Formula & Symmetry & Case & Theory & Remark & Result \\
\hline
monoclinic ZrO2 & P21/c & Al on Zr's site next to a vacancy of O, charge +2, spin 1/2, on the O site with 3 Zr at a mean 2.09 Å, about C1 symmetry, nucleus: O with 1 Al at 1.86 Å and 1 Zr at 2.15 Å, with the most spin & HSE06 & - & ¹⁷O HFC principal value Aii (lowest in magnitude) 70.8 MHz; ¹⁷O principal hyperfine coupling constant (middle by magnitude) 74.0 MHz; ¹⁷O principal hyperfine coupling constant (largest in magnitude) -302 MHz; core correction A1c to the ¹⁷O Fermi-contact hyperfine coupling 107 MHz \\
bare (110) face of InP & - & Cl atom (bonded to Mo; Cl-Mo 2.42 Å) of intact adsorbed MoO2Cl2, areal coverage of 0.68 per square nanometer & r²SCAN on r²SCAN+rVV10 geometries & less sure, as electrons probably drifted into a level that the hole pulls down & final-state Bader charge of Cl, including the core-hole charge 0.04 e; gain in QTAIM electron population of the adsorbate due to the core hole (exaggerates the charge transfer) 0.32 \\
Al(CH₃)₃* → Al(CH₃)₂* + CH₃* on Mo(321) with 7.2 CH₃/nm² preadsorbed & - & in-plane cell area 1.11 nm² & harmonic transition-state theory on rev-vdW-DF2 & this method missed its lab check on clean surfaces' barriers; it may split as it lands; the saddle has no imaginary mode on a rigid slab; the layer rearranges into a higher form than its reference, and a lower one may exist; the search may have missed a lower arrangement of the layer; may be too fast, as any rise to the separated fragments isn't counted & log10(kf/s⁻¹) at 200 °C 1.1; log10(kf/s⁻¹) at 300 °C 2.6; log10(kf/s⁻¹) at 400 °C 3.6 \\
zinc-blende GaAs & F-43m & Pd on Ga's site, in its lowest form at each charge & r2SCAN & the spin is unsure & V_rel (q = +1, EF = VBM) 0.4 Å3; defect relaxation volume in charge state +1 at EF = E_CBM 18.1 Å3; lower bound over defect orientations of the formation energy change per unit tensile biaxial strain in the (001) plane, charge +1, Fermi level at VBM -61 meV/%; largest (most positive) strain derivative of the formation energy among defect orientations, (001) biaxial tension, charge state +1, Fermi level at the valence band maximum 27 meV/%; strain derivative of the defect formation energy for uniaxial stress along [110] (tensile strain positive), charge state +1, EF at the VBM, minimum over defect orientations -30 meV/%; maximum strain derivative of the defect formation energy over orientations, uniaxial tension along [110], charge state +1, Fermi level at the VBM 13 meV/% \\